1. Rb<sub>2</sub>LiAsF<sub>6</sub> [Fm-3m, cubic], uniaxial strain ∥ [001]: -1.2%: HSE volume 15.0 Å³ per atom
2. Ga<sub>2</sub>TeS [P4/mmm, tetragonal]: GGA-PBEsol formation energy -0.26 eV per atom
3. PtAg<sub>3</sub> [Pm-3m, cubic]: r2SCAN+rVV10 theoretical band gap 0.00 eV
4. C6H8N10O10 [P-1], +1% biaxial strain in the (001) plane, other dimensions held: rVV10 theoretical band gap 2.23 eV
5. SnPt2S2Se4 [P3m1]: r2SCAN+D3(BJ) density of states within about 0.2 eV of the Fermi level 0.085 states/eV per atom
6. In<sub>3</sub>P<sub>2</sub>As [I-4m2, tetragonal]: HSE theoretical band gap 1.03 eV
7. BaRuSbO6 [P312]: AM05 (remark: doubtful: it includes the strain energy of another functional's geometry) formation energy -1.60 eV per atom
8. Y<sub>2</sub>Se<sub>3</sub> [P-3m1, trigonal], sheared by +0.75% between the [1-100] and [0001] axes: HISS (remark: doubtful) electron effective mass 0.37 electron masses